Simulation summary

With HSEsol, we obtain for triclinic C8H9NSe in P-1, #2 (+1.5% biaxial strain in the (001) plane) (remark: doubtful) a hole mass (harmonic mean over directions) of 1.414 m_e. With PET-OMat-S (machine-learned potential), we obtain for orthorhombic CsMg3ZnNAs2 in Pmm2, #25 (remark: without LO-TO splitting) a highest zone-center phonon of 374 cm⁻¹. Calculations on monoclinic AgNCO in P2_1/m, #11 with DFT-LDA (remark: doubtful: it includes the strain energy of another functional's geometry) yield a formation energy of -0.31 eV per atom. Experimentally, it has a formation enthalpy of -21.1 kcal/mol (cyanate, 298 K). Calculations on cubic lithium magnesium silicide Li2MgSi in F-43m, #216 with HSE yield a calculated band gap of 0.48 eV. Calculations on tetragonal ZnMnAsO in P4/nmm, #129 (spins up-down-up-down) with SOGGA yield a largest spin moment on one atom of 3.735 μB and an energy relative to the parallel start of -66.03 meV per Mn atom. With r2SCAN+D3(BJ), we obtain for monoclinic CsScH2P2O8 in P2_1/c, #14 (+4.5% uniaxial strain along [100]) an energy relative to the unstrained cell of 7.214 meV/atom and a uniaxial stress, positive in tension of 4.157 GPa. With GGA-PBEsol, we obtain for alpha-trilithium nitride (remark: doubtful) a mean electronic relative permittivity of 5.979 and a long-wavelength refractive index (mean over directions) of 2.445. Experiment gives it a refractive index of 2.12 (at 589 nm). Calculations on tetragonal V-Cr-Fe compound V5CrFe4 in P4/mmm, #123 with rVV10 (remark: doubtful; without LO-TO splitting) yield a highest zone-center phonon of 328 cm⁻¹. With SCC-DFTB+LJ (tight binding), we obtain for monoclinic C4H6 in C2/m, #12 a calculated band gap of 6.88 eV. With PET-OMat-S (machine-learned potential), we obtain for orthorhombic BaEr2CuO5 (Er-211) in Immm, #71 a lowest optical phonon at the zone centre (negative if imaginary) of 43.77 cm⁻¹. With GGA-PBEsol, we obtain for Mg2HgZnS4 in I-42m a hole mass (harmonic mean over directions) of 0.434 m_e, a shear modulus (Hill average) of 20.51 GPa, a Young's modulus (Hill average) of 55.53 GPa, an elastic constant C11 of 80.40 GPa and an elastic constant C12 of 57.01 GPa. With HSE06+D3(BJ), we obtain for orthorhombic molybdenum tantalum vanadium selenide Mo2TaVSe8 in Pmm2, #25 a magnetic moment of 0.13 μB per atom. Calculations on monoclinic Cu2SiSe3 in Cc, #9 (+4.5% biaxial strain in the (100) plane) with LC-ωPBE yield an onset of strong absorption (10 per μm) of 5.886 eV, a reflectance at 589 nm of 15.78 %, a refractive index at 589 nm of 2.318, an extinction coefficient at 589 nm of 0.000, a refractive index at 193 nm of 3.158 and an extinction coefficient at 193 nm of 1.048. Calculations on cubic Sc-Fe-Ga compound ScFe4Ga in F-43m, #216 (spins parallel) with GGA-PBEsol yield a calculated band gap of 0.00 eV. With TASK, we obtain for tetragonal rubidium cesium niobium oxide Rb2CsNbO4 in I-42m, #121 (+4.5% shear strain between [001] and [100]) an electron effective mass of 2.75 electron masses. Calculations on tetragonal vanadium telluride V3Te in I-42m, #121 with r²SCAN yield a density of 7.472 g/cm³, a mean distance to the nearest neighbour of 2.526 Å, a lattice constant a of 9.825 Å, a lattice constant c of 5.165 Å and a mean distance from the Te site to its 8 nearest neighbours of 2.653 Å. Calculations on wurtzite boron monophosphide (+4.5% shear strain between [1-100] and [11-20]) with mBEEF yield an electron effective mass of 0.32 electron masses. In the lab, unstrained BP (zincblende, F-43m) shows an electron mass of 0.67 m_e (300 K). Calculations on Cd5ZnS3Te3 in Cm with mTASK yield an electron effective mass of 0.18 electron masses. Calculations on monoclinic Cd2Zn2Se3Te in C2, #5 (+1% biaxial strain in the (001) plane, other dimensions held) with B1WC yield a calculated band gap of 1.49 eV. Calculations on trigonal SrGaSiH in P3m1, #156 (-2.4% biaxial strain in the (10-10) plane) with HSE (remark: doubtful) yield a hole mass (harmonic mean over directions) of 0.770 m_e. With r2SCAN0, we obtain for cubic double perovskite strontium aluminum tantalate (+0.5% biaxial strain in the (110) plane) an onset of strong absorption (10 per μm) of 6.866 eV, a reflectance at 589 nm of 9.984 %, a refractive index at 589 nm of 1.924, an extinction coefficient at 589 nm of 0.000, a refractive index at 193 nm of 2.418 and an extinction coefficient at 193 nm of 0.019. With HSE06+D3, we obtain for rhombohedral YZnPS in R-3m, #166 a lattice constant a of 4.015 Å, a lattice constant c of 37.67 Å, a density of 4.116 g/cm³ and a mean distance to the nearest neighbour of 2.516 Å. With TM, we obtain for cubic Nb (columbium) in Fd-3m, #227 a density of states within about 0.2 eV of the Fermi level of 1.015 states/eV per atom and an energy relative to the bcc structure of 164.2 meV/atom. With HSE, we obtain for trigonal SrZrTeO6 in P312, #149 (at 6 GPa) an onset of strong absorption (10 per μm) of 6.016 eV, a reflectance at 589 nm of 8.389 %, a refractive index at 589 nm of 1.815, an extinction coefficient at 589 nm of 0.000, a refractive index at 193 nm of 2.224 and an extinction coefficient at 193 nm of 0.431. Calculations on rhombohedral indium gallium aluminum phosphide InGaAl3P5 in R3m, #160 (+2.4% biaxial strain in the (0001) plane) with GGA-PBEsol yield a volume of 22.1 Å³ per atom. With mBEEF, we obtain for orthorhombic Pd-Al compound Pd5Al3 in Cmmm, #65 (remark: doubtful: it includes the strain energy of another functional's geometry) a formation energy of -0.98 eV per atom. Calculations on Au5Zn4Ge in P4/mmm with HSE yield a formation energy of -0.15 eV per atom. With MACE-MPA-0 (machine-learned potential), we obtain for orthorhombic dysprosium iridium ruthenium silicide Dy2IrRu3Si4 in C222, #21 a formation energy of -0.98 eV per atom. With HSE, we obtain for rhombohedral iron zinc lead oxide FeZnPb2O6 in R3, #146 (+1.5% uniaxial strain along [0001]) a calculated band gap of 0.00 eV. Calculations on tetragonal Ni-Au-Cu-In compound NiAuCuIn in P4_222, #93 with PET-OMat-S (machine-learned potential) yield a formation energy of -0.07 eV per atom. Calculations on LuLiSn2 in P4/nmm with PET-OMAD-S (machine-learned potential) yield a volume of 22.2 Å³ per atom. With SevenNet-l3i5 (machine-learned potential), we obtain for rhombohedral Ni-Ag-Cu compound NiAgCu5 in R3m, #160 a bulk modulus of 135 GPa.